Calculated properties

* cubic LaTiO3 (Pm-3m), at 8 GPa: r²SCAN density of states within about 0.2 eV of the Fermi level 0.390 states/eV per atom
* TaV3Cu4 (Pmm2): PBEsol density of states within about 0.2 eV of the Fermi level 0.637 states/eV per atom
* NbPdNi2Si4 (Pm): MN15-L density of states within about 0.2 eV of the Fermi level 0.338 states/eV per atom
* TiPdGe (P-62m), +2% strain along [1-100], no Poisson relaxation: r²SCAN density of states within about 0.2 eV of the Fermi level 0.443 states/eV per atom, energy relative to the unstrained cell 4.518 meV/atom, uniaxial stress, positive in tension 4.615 GPa